DFT results

When Ga$_{2}$TiBr$_{6}$ (space group P6$_{3}$mc) is calculated with r²SCAN+D4, the density is 4.03 g/cm³ and the energy above competing phases is 104 meV/atom.
We ran r2SCAN meta-GGA on RbPaN2 (space group Imma) (no spin) and found that its density is 6.77 g/cm³ and its cohesive energy is 5.35 eV/atom.
We ran r2SCAN meta-GGA on Ca2C (space group Pnma) and found that its density is 2.68 g/cm³, its energy above competing phases is 425 meV/atom and its cohesive energy is 3.66 eV/atom.
When HgUF$_{6}$ (space group P4$_{2}$/m) is calculated with r²SCAN+U, the density is 7.93 g/cm³.
We ran r²SCAN+rVV10 on Mg$_{6}$Zr$_{4}$As$_{5}$Se$_{5}$ (space group P$\bar{3}$m1) and found that its density is 5.21 g/cm³, its cohesive energy is 4.51 eV/atom and its states at Fermi level is 0.291 per eV per atom.
When NiTcO$_{3}$ (space group P$\bar{1}$) is calculated with r²SCAN+U, the density is 6.57 g/cm³.
We ran DFT (PBE) on InCl (space group Fm$\bar{3}$m) and found that its density is 3.69 g/cm³, its energy above competing phases is 27 meV/atom and its cohesive energy is 2.71 eV/atom. Experiment gives InCl (P213) a cohesive energy of 2.95 eV per atom. Experiment gives InCl (phase not stated) a density of 4.19 g/cm³ (cubic).
When La$_{2}$Mn$_{2}$SiO$_{7}$ (space group P$\bar{4}$2$_{1}$m) is calculated with r2SCAN meta-GGA, the density is 5.18 g/cm³, the energy above competing phases is 47 meV/atom and the cohesive energy is 6.23 eV/atom.
We ran r²SCAN+U on CoF$_{3}$ (space group I4/mmm) and found that its density is 3.77 g/cm³ and its energy above competing phases is 17 meV/atom. In the lab, CoF3 (hexagonal, R-3c) shows a density of 3.88 g/cm³.
When KCdP$_{7}$ (space group P321) is calculated with r2SCAN meta-GGA, the density is 2.47 g/cm³, the energy above competing phases is 25 meV/atom and the cohesive energy is 3.10 eV/atom.
When CdIn$_{2}$SeS$_{3}$ (space group Imm2) is calculated with r2SCAN meta-GGA, the density is 5.10 g/cm³, the energy above competing phases is 13 meV/atom and the cohesive energy is 3.25 eV/atom.
We ran r2SCAN meta-GGA on CsMn$_{2}$As$_{2}$ (space group I4/mmm) and found that its density is 4.91 g/cm³, its cohesive energy is 3.20 eV/atom and its states at Fermi level is 0.646 per eV per atom.
When K$_{2}$InH$_{2}$(BH$_{4}$) (space group P2$_{1}$/m) is calculated with r2SCAN meta-GGA, the density is 2.11 g/cm³, the energy above competing phases is 18 meV/atom and the cohesive energy is 2.78 eV/atom.
When TiWB$_{2}$ (space group Pmc2$_{1}$) is calculated with r2SCAN meta-GGA, the density is 10.26 g/cm³, the energy above competing phases is 17 meV/atom, the cohesive energy is 7.08 eV/atom and the states at Fermi level is 0.16 per eV per atom.
When BaTeS (space group Cmcm) is calculated with DFT (PBE), the density is 4.84 g/cm³, the energy above competing phases is 88 meV/atom and the cohesive energy is 3.79 eV/atom.
When La4Ga9Ge (space group Amm2) is calculated with DFT (PBEsol), the density is 6.89 g/cm³ and the states at Fermi level is 0.28 per eV per atom.
We ran r2SCAN meta-GGA on CrWN2 (space group Amm2) and found that its density is 10.77 g/cm³, its energy above competing phases is 40 meV/atom, its cohesive energy is 5.88 eV/atom and its states at Fermi level is 0.02 per eV per atom.
When ZrBe$_{2}$ (space group Fd$\bar{3}$m) is calculated with r2SCAN meta-GGA, the density is 4.54 g/cm³, the cohesive energy is 4.54 eV/atom and the states at Fermi level is 0.33 per eV per atom. As measured, ZrBe2 (P6/mmm) has a density of 4.429 g/cm³ (X-ray density).
We ran r2SCAN meta-GGA on scheelite-type RbReO$_{4}$ and found that its density is 4.94 g/cm³, its energy above competing phases is -182 meV/atom and its cohesive energy is 5.27 eV/atom. As measured, it has a density of 4.99 g/cm³ (H0_4).
We ran r²SCAN+rVV10 on Mn2NiP (space group P4/nmm) (no spin) and found that its density is 8.05 g/cm³, its cohesive energy is 3.81 eV/atom and its states at Fermi level is 1.112 per eV per atom.
When BaMn(CO$_{3}$)$_{2}$ (space group R$\bar{3}$c) is calculated with r2SCAN meta-GGA, the density is 4.02 g/cm³, the energy above competing phases is 11 meV/atom and the cohesive energy is 5.84 eV/atom.
When RuCrSr2O6 (space group R-3, #148) is calculated with r2SCAN meta-GGA, the density is 6.02 g/cm³, the energy above competing phases is -58 meV/atom and the cohesive energy is 5.47 eV/atom.
We ran DFT (PBE) on Gd$_{2}$Mn$_{2}$I (space group P6$_{3}$/mmc) and found that its density is 7.57 g/cm³, its energy above competing phases is 29 meV/atom, its cohesive energy is 3.69 eV/atom and its states at Fermi level is 0.72 per eV per atom.
When YOs$_{3}$P$_{2}$ (space group P6/mmm) is calculated with r2SCAN meta-GGA, the density is 12.68 g/cm³, the energy above competing phases is 293 meV/atom, the cohesive energy is 6.36 eV/atom and the states at Fermi level is 0.47 per eV per atom.
We ran r2SCAN meta-GGA on TlCdHfF$_{7}$ (space group Cmcm) and found that its density is 6.53 g/cm³, its energy above competing phases is -1 meV/atom and its cohesive energy is 4.78 eV/atom.
When YFeO$_{2}$ (space group R$\bar{3}$m) is calculated with r2SCAN meta-GGA, the density is 4.70 g/cm³ and the cohesive energy is 6.16 eV/atom.
We ran r2SCAN meta-GGA on CdAgF5 (space group C2/c, monoclinic) (spin polarisation off) and found that its density is 4.64 g/cm³.
We ran r²SCAN+rVV10 on WSe$_{3}$Br$_{6}$ (space group P$\bar{1}$) and found that its density is 4.96 g/cm³, its energy above competing phases is 23 meV/atom and its cohesive energy is 2.90 eV/atom.
We ran r2SCAN meta-GGA on KInTe$_{2}$ (space group I$\bar{4}$2d) and found that its density is 4.17 g/cm³.
We ran r2SCAN meta-GGA on Na5Fe3O8 (space group P43212) and found that its density is 3.99 g/cm³ and its cohesive energy is 4.30 eV/atom.
When Rb3NaPd2H4 (space group P21/m) is calculated with r2SCAN meta-GGA, the density is 3.81 g/cm³, the energy above competing phases is 39 meV/atom and the cohesive energy is 2.35 eV/atom.
We ran r2SCAN meta-GGA on AgMn(SeO$_{3}$)$_{2}$ (space group P$\bar{1}$) and found that its density is 5.21 g/cm³, its energy above competing phases is 108 meV/atom and its cohesive energy is 3.79 eV/atom.